DFT results

- Pt₇Rh₉Ta₄ (Pm): r2SCAN meta-GGA magnetic moment 0.14 μB per atom
- ZrTmKSe₄ (Pnma): HSE06 hybrid DFT (remark: 4f levels left out) calculated least direct gap 1.52 eV
- CdLi₂GeO₄ (Pc), H interstitial (Hᵢ): the study of a defect in DD-RSH-CAM (with r²SCAN's lattice and size correction) interstitial hydrogen's donor level below the conduction-band bottom, by DD-RSH-CAM 0.70 eV, defect's acceptor level by DD-RSH-CAM, above the valence-band top 5.57 eV, defect's deepest level by DD-RSH-CAM, from the nearer band edge 0.70 eV, formation energy of interstitial H⁺ at the valence-band top, from H2 gas, by DD-RSH-CAM -3.61 eV
- V₃Mn₂Li₄Sb₃O₁₆ (Cm): r²SCAN+U magnetic moment 0.00 μB per atom
- BeSrSi (P6₃/mmc): r²SCAN+rVV10 shear modulus 51 GPa, Young's modulus 120 GPa
- Co₉Ge₄B₂ (I4̄2m): r2SCAN meta-GGA density 8.73 g/cm³, energy above competing phases 25 meV/atom, cohesive energy 4.80 eV/atom, states at Fermi level 0.40 per eV per atom
- GeSi₆C₇ (R3): r2SCAN meta-GGA calculated band gap 1.78 eV
- Ca5Ge2HI (I4/mcm): r2SCAN meta-GGA magnetic moment 0.00 μB per atom